First-principles data

r²SCAN on HSE06 geometries run on 4H-SiC (P63mc), B on Si's site next to a vacancy of C, 4H polytype, charge 0, spin 1/2, on the hexagonal site of C and the quasi-cubic site of Si, about Cs symmetry, nucleus: C with 4 Si at 1.88 Å, 1.88 Å from the atom with the most spin, mean of 2 alike finished: N↑ − N↓ in the atom's Voronoi cell = 0.034 electrons